Simulation summary

crystal & space group & system & method & remark & result \\
\hline
B2 cobalt aluminide & - & As dopant on an Al site (As_{Al}), 6.25% As-doped & TASK & - & density of states within about 0.4 eV of the Fermi level 0.385 states/eV per atom; spin polarisation near the Fermi level 48.25 %; net spin moment of the cell 4.648 μB; largest spin moment on one atom 0.413 μB \\
CaRuBN & P4/nmm & Ir substituting for Ru, 25% Ir & DFT (PBEsol) & - & density of states within about 0.4 eV of the Fermi level 0.463 states/eV per atom \\
ScRhIn5 & P4/mmm & Y substituting for Sc, 1 in 4 & r²SCAN+SOC & - & density of states within about 0.4 eV of the Fermi level 0.321 states/eV per atom \\
ZrNbMn4 & F-43m & Pb substituting for Nb, 1 in 4 & DFT (PBEsol) & - & density of states within about 0.4 eV of the Fermi level 1.318 states/eV per atom; spin polarisation near the Fermi level 19.06 %; largest spin moment on one atom 0.852 μB \\
Y2PtSi3 & P6/mmm & Sb substituting for Si, 1 in 12 & HSE06 hybrid DFT & - & density of states within about 0.4 eV of the Fermi level 0.264 states/eV per atom \\
Sc8C3O & R-3m, no. 166 & Ti dopant on a Sc site (Ti_{Sc}) (next to 3 C), 1 of 16 replaced & HISS & - & density of states within about 0.4 eV of the Fermi level 0.460 states/eV per atom \\
LaCo2Ga5 & Immm & - & r2SCAN meta-GGA & - & density of states within about 0.4 eV of the Fermi level 0.531 states/eV per atom; shear modulus (Hill average) 50.14 GPa; Young's modulus (Hill average) 128.2 GPa; Poisson's ratio (Hill average) 0.279; longitudinal speed of sound in a polycrystal 4.674 km/s; transverse speed of sound in a polycrystal 2.589 km/s \\
SnAg5Pd6 & P2/m, no. 10 & neutral antisite Pd on the Ag sublattice (Pd_{Ag}) (next to 4 Ag and 8 Pd), calculated in a cell of 24 atoms & WC & - & density of states within about 0.4 eV of the Fermi level 0.418 states/eV per atom \\
NiRhCaSi2 & I-4m2, no. 119 & neutral vacancy on the Si sublattice (V_{Si}), calculated in a cell of 25 atoms & HSE06 hybrid DFT & - & density of states within about 0.4 eV of the Fermi level 0.401 states/eV per atom \\
V6RhSi & Pm-3 & Ga substituting for Si, 1 in 4 & DFT (PBEsol) & - & density of states within about 0.4 eV of the Fermi level 1.116 states/eV per atom \\
HfSi2 & C2/c & Ag substituting for Hf, 1 in 10 & MS-PBEl & - & density of states within about 0.4 eV of the Fermi level 0.224 states/eV per atom \\
Ti4Ba3O9 & R-3m, no. 166 & neutral vacancy on the Ba sublattice (V_{Ba}) (9-fold site), calculated in a cell of 32 atoms & r²SCAN-L & - & density of states within about 0.4 eV of the Fermi level 0.318 states/eV per atom; spin polarisation near the Fermi level 64.45 %; net spin moment of the cell 5.908 μB; largest spin moment on one atom 0.792 μB \\
V11Ir & C2/m & neutral V vacancy (site 1 of 5), 24-atom cell & HSE06 hybrid DFT & - & density of states within about 0.4 eV of the Fermi level 0.935 states/eV per atom \\
Ga2Mn2Se5 & - & sheet & optB86b-vdW & not the ground state & density of states within about 0.4 eV of the Fermi level 0.270 states/eV per atom; spin polarisation near the Fermi level -4.67 %; largest spin moment on one atom 4.202 μB \\
Pt12Mg3Ge & P4/mmm, no. 123 & neutral antisite Mg on the Pt sublattice (Mg_{Pt}) (site 3 of 5), calculated in a cell of 32 atoms & HISS & - & density of states within about 0.4 eV of the Fermi level 0.474 states/eV per atom \\
awaruite (FeNi3) & - & Cr dopant on a Ni site (Cr_{Ni}), 1 of 24 replaced & r2SCAN meta-GGA & - & density of states within about 0.4 eV of the Fermi level 0.685 states/eV per atom; spin polarisation near the Fermi level -44.23 %; net spin moment of the cell 42.98 μB; largest spin moment on one atom 3.141 μB \\